DFT results

crystal & symmetry & system & functional & remark & result \\
\hline
ordered Zr$_{0.75}$Ti$_{0.25}$Se$_{2}$ & #121 & - & DFT-PBE & doubtful: it includes the strain energy of another functional's geometry & ΔE$_{f}$ -1.03 eV atom⁻¹ \\
cubic Sr$_{2}$ZnMoO$_{6}$ & - & under 2.5 GPa pressure & HSE06@PBE & - & theoretical direct band gap 4.122 eV \\
KSn$_{2}$I$_{5}$ & #140 & - & HSE06@PBE & - & theoretical VBM–CBM gap 2.11 eV \\
ordered In$_{0.5}$Al$_{0.5}$Sn$_{2}$As & #187 & - & DFT-PBEsol & doubtful & density of states at the Fermi level 0.517 states/eV per atom \\